{"compound": "Y5AgSe8", "space_group": "I-4", "system": "+2.25% shear strain between [001] and [100]", "method": "SevenNet-0 (machine-learned potential)", "strain-induced change in total energy [meV atom⁻¹]": 0.587, "σ_shear [GPa]": 0.345}
{"compound": "Pb₄SSe₂Te", "space_group": "C2/m", "system": "+1.5% biaxial strain in the (001) plane", "method": "PET-OMAD-S (machine-learned potential)", "strain-induced change in total energy [meV atom⁻¹]": 3.080, "average of the two in-plane principal stresses (tension taken as positive) [GPa]": 1.054}